With r2SCAN meta-GGA, we obtain for tetragonal strontium platinum silicide (Sr₂Pt₄Si₃) (I4̄m2, #119) (-3% biaxial strain in the (100) plane) a n at 193 nm of 1.548 and an optical extinction coefficient at a wavelength of 193 nm of 1.623.